Calculated properties

Formula & Symmetry & Case & Method & Remark & Result \\
\hline
monoclinic MoP2Sb2W & Cm, #8 & - & revTPSS & - & density of states within about 0.4 eV of the Fermi level 0.283 states/eV per atom \\
Ti2IrPtCu2Al2 & P-4m2 & - & HISS & - & density of states within about 0.4 eV of the Fermi level 0.409 states/eV per atom \\
triclinic C7Hf5Ti2 & P-1, #2 & neutral V_Hf center (site 3 of 3), 42-site supercell & vdW-DF3-opt2 & - & density of states within about 0.4 eV of the Fermi level 0.257 states/eV per atom \\
cubic CrMn4W & F-43m, #216 & Cu_Cr center, sublattice concentration 1/4 & r²SCAN & doubtful: the cell isn't fully relaxed & density of states within about 0.4 eV of the Fermi level 1.077 states/eV per atom; spin polarisation near the Fermi level 48.47 %; net spin moment of the cell 26.66 μB; largest spin moment on one atom 2.574 μB \\
tetragonal CaGePd2Si & I4mm, #107 & - & r²SCAN & - & density of states within about 0.4 eV of the Fermi level 0.491 states/eV per atom \\
Hf4AuS8 & F-43m & - & MS-PBEl & - & density of states within about 0.4 eV of the Fermi level 0.284 states/eV per atom \\
orthorhombic CuPd4 & Fmmm, #69 & - & r²SCAN & - & density of states within about 0.4 eV of the Fermi level 1.367 states/eV per atom; shear modulus (Hill average) 44.57 GPa; Young's modulus (Hill average) 123.5 GPa; Poisson's ratio (Hill average) 0.386; longitudinal speed of sound in a polycrystal 4.589 km/s; transverse speed of sound in a polycrystal 1.978 km/s \\
cubic Cu4HfMg & F-43m, #216 & Co_Cu center, sublattice concentration 1/16 & MS-B86bl & - & density of states within about 0.4 eV of the Fermi level 0.480 states/eV per atom \\
hexagonal La2Ni2PSb & P-6m2, #187 & neutral V_P center, 24-site supercell & GGA-PBEsol & - & density of states within about 0.4 eV of the Fermi level 0.637 states/eV per atom \\
monoclinic O12TaTi5 & C2/m, #12 & neutral V_Ti center (site 1 of 3), 36-site supercell & r²SCAN & - & density of states within about 0.4 eV of the Fermi level 0.390 states/eV per atom \\
tetragonal Pd12TaY3 & P4/mmm, #123 & - & r²SCAN & - & density of states within about 0.4 eV of the Fermi level 0.255 states/eV per atom \\
tetragonal As4Ca2Cu3Ni & P-4m2, #115 & neutral V_Cu center (5-fold site), 30-site supercell & LDA & - & density of states within about 0.4 eV of the Fermi level 0.421 states/eV per atom \\
YPtPdIn & F-43m & Zn substituting for Pt, 1 in 8 & r²SCAN & - & density of states within about 0.4 eV of the Fermi level 0.449 states/eV per atom \\
A15 PdV3 & Pm-3n, #223 & Ti_Pd center, sublattice concentration 1/8 & GGA-PBEsol & - & density of states within about 0.4 eV of the Fermi level 1.228 states/eV per atom \\
trigonal Al3Ge2NiY3 & P31m, #157 & - & GGA-PBEsol & - & density of states within about 0.4 eV of the Fermi level 0.447 states/eV per atom \\
orthorhombic CuGe2P3 & Imm2, #44 & neutral O_i center, 30-site supercell & LDA & - & density of states within about 0.4 eV of the Fermi level 0.115 states/eV per atom \\